r2SCAN run on low-density amorphous InGaZnO4 (5.24 g/cm³), O atom (bonded to 1 In, 1 Ga and 1 Zn; 3.23 Å from the defect) at an O vacancy (charge 0; the missing O was bonded to 2 In and 2 Zn; nearest metals In at 1.7 Å, Zn at 1.9 Å, In at 2.1 Å, Zn at 2.1 Å and Ga at 3.4 Å) (remark: not checked against measurements; a learned potential made the glass; with the core hole its sign may differ) finished: O 1s binding energy shift in the initial-state approximation, relative to the O mean in the pristine film = -0.39 eV, O 1s binding energy shift in the initial-state approximation, relative to the same atom without the defect = -0.34 eV